{"compound": "low-density amorphous InGaZnO₄ (5.53 g/cm³)", "system": "Zn atom (bonded to 4 O at 1.91 to 2.09 Å), melt-quench model no. 8, without defects", "method": "DFT-r2SCAN", "remark": "such values missed their lab check; a learned potential made the glass", "quadrupole coupling C_Q of ⁶⁷Zn [MHz]": 20.0, "field-gradient asymmetry η": 0.32}
{"compound": "amorphous In-Zn oxide (In:Zn = 1:3)", "system": "Zn atom (bonded to 4 O; to 3 O without the defect; 2.80 Å from the defect) at an O vacancy (charge +2; the missing O was bonded to 2 In and 2 Zn; nearest metals In at 1.6 Å, Zn at 2.8 Å, In at 2.8 Å, Zn at 3.2 Å and Zn at 3.2 Å)", "method": "HSE06 on r2SCAN geometries", "remark": "such values missed their lab check; a learned potential made the glass; includes a lasting rearrangement of the glass", "quadrupole coupling C_Q of ⁶⁷Zn [MHz]": 25.0}
{"compound": "amorphous In-Ga-Zn oxide (In:Ga:Zn = 1:1:4)", "system": "Zn atom (bonded to 5 O; to 4 O without the defect; 3.66 Å from the defect) at an O vacancy holding one H (charge -1; as H on metal; the missing O was bonded to 1 Ga and 3 Zn; nearest metals Ga at 1.7 Å, Zn at 2.0 Å, Zn at 2.5 Å, Zn at 2.6 Å and Zn at 3.3 Å)", "method": "HSE06 on r2SCAN geometries", "remark": "such values missed their lab check; a learned potential made the glass; it may ionize in a larger cell; metals trap two of the electrons, and in HSE06 such forms are almost never as stable as charge +1; includes a lasting rearrangement of the glass", "quadrupole coupling C_Q of ⁶⁷Zn [MHz]": 16.6}
{"compound": "In-Ga-Zn oxide (amorphous, 1:3:6 metal atomic ratio)", "system": "Zn atom (bonded to 6 O; 3.48 Å from the defect) at an O vacancy (charge 0; the missing O was bonded to 2 In, 1 Ga and 1 Zn; nearest metals Zn at 1.8 Å, In at 1.8 Å, Ga at 2.3 Å, In at 2.6 Å and Zn at 3.3 Å)", "method": "LAK on r2SCAN geometries", "remark": "such values missed their lab check; a learned potential made the glass; it may ionize in a larger cell; the sign means little, as η is near 1", "quadrupole coupling C_Q of ⁶⁷Zn [MHz]": -20.5}
{"compound": "In-Ga-Zn oxide (amorphous, 1:1:2 metal atomic ratio)", "system": "Zn atom (with a share of the trapped electrons; neighbours O at 1.97, 2.00 and 2.01 Å; nearest metal In at 2.53 Å; 2.34 Å from the defect) at an O vacancy holding one H (charge -1; as H on metal; the missing O was bonded to 1 In, 1 Ga and 2 Zn; nearest metals Zn at 2.1 Å, In at 2.3 Å, Zn at 2.3 Å, Ga at 2.5 Å and Ga at 3.4 Å)", "method": "LAK on r2SCAN geometries", "remark": "such values missed their lab check; a learned potential made the glass; metals trap two of the electrons, and in HSE06 such forms are almost never as stable as charge +1; includes a lasting rearrangement of the glass", "quadrupole coupling C_Q of ⁶⁷Zn [MHz]": 18.3, "field-gradient asymmetry η": 0.30}